Simulation summary

DFT (r2SCAN) run on Ca2SnO4 (space group Pbam) finished: electron band mass = 0.38 m₀